isolated TiO₂(101) slab of 6 cation layers cleaved from bulk anatase (I41/amd), 2 In_Ti and 1 V_O in a bare 2×1 cell of 39 Å², dopants in the first subsurface cation layer / one-shot HSE06 on r²SCAN+rVV10 orbitals and geometries (remark: the same calculation in r2SCAN+rVV10 missed its lab check) / segregation energy of In from the film's middle, negative if favorable -0.044 eV per In
a free-standing (0001) film of 7 cation layers cut from α (corundum, R-3c) Al2O3, indexed on a 4.8 × 4.8 × 13.0 Å cell, 2×2 cell, bare, doped with 1 In for Al per 78 Å² cell, dopants in the outermost cation layer / PBEsol on r²SCAN+rVV10 geometries (remark: the same calculation in r2SCAN+rVV10 missed its lab check) / segregation energy of In from the film's middle, negative if favorable -0.761 eV per In